Calculated properties

compound, space group, functional, result
hexagonal NaLiO2, P-6m2, r2SCAN, formation enthalpy -1.1 eV per atom
orthorhombic Al2PAs, Pmc21, PBEsol, mean atomic volume 22 Å³/atom